orthorhombic IrPS (Pca2_1, #29) | DFT (PBE) | shear modulus 124.8 GPa | Young's modulus 307 GPa
orthorhombic WIrB (Pnma, #62), no spin | DFT (PBE) | formation energy -0.24 eV per atom
monoclinic Cs2MgPb4 (P2_1, #4), no spin | DFT (PBE) | volume 49.0 Å³ per atom
tetragonal BaLa2MnS5 (I4/mcm, #140) | r2SCAN meta-GGA | gain of a non-collinear order over the lowest collinear one 0.0 meV per magnetic atom | gain of a non-collinear order with the crystal held 0.0 meV per magnetic atom | gain of a non-coplanar order over the lowest flat or collinear one 0.0 meV per magnetic atom | gain of the lowest order found, collinear or not, over the try's own 0.0 meV per magnetic atom | net moment per magnetic atom with spins free to turn 0.00 μB | magnetisation with spins free to turn 0.00 T
monoclinic CrVF5 (C2/c, #15) | r2SCAN meta-GGA | density 3.61 g/cm³ | energy above competing phases 47 meV/atom | cohesive energy 4.82 eV/atom
orthorhombic LiCaSb (Pnma, #62) | DFT (PBE) | volume 24.7 Å³ per atom
monoclinic TmMn6Fe6 (Cm, #8) | r2SCAN meta-GGA (remark: 4f moments left out) | magnetic moment 0.99 μB per atom
orthorhombic Li4CrN3 (Ibca, #73) | r2SCAN meta-GGA | magnetic moment 0.12 μB per atom
tetragonal ThZrCl8 (I-4m2, #119) | r2SCAN+rVV10 | density 4.06 g/cm³ | energy above competing phases 59 meV/atom | cohesive energy 4.60 eV/atom
Ba2MgZn3Bi4 (C222) | r2SCAN+rVV10 | energy above competing phases 54 meV/atom
B1 MgS | r2SCANh | formation energy -1.71 eV per atom; vs measured: formation enthalpy -84.39 kcal/mol (298 K)
hexagonal Mg5Ag (P-6m2, #187) | r2SCAN meta-GGA | magnetic moment 0.00 μB per atom